1. TiMo₂Ga (P4/mmm, no. 123): hybrid DFT (HSE06) (remark: doubtful: it includes the strain energy of another functional's geometry) ΔH_f -0.2 eV/atom